Within r²SCAN+rVV10 with HSE06 band edges, the cubic CdSe(110)/cubic InAs(110) heterointerface is found to have a VBO (film relative to the substrate) of -0.81 eV.